First-principles data

Cr2FeGa [#71] by r²SCAN -> density 8.367 g cm⁻³, ⟨dNN⟩ 2.419 Å, length of lattice vector a 2.878 Å, cell length b 3.884 Å, length of lattice vector c 8.151 Å, Ga–neighbour distance averaged over the 14 closest atoms 2.621 Å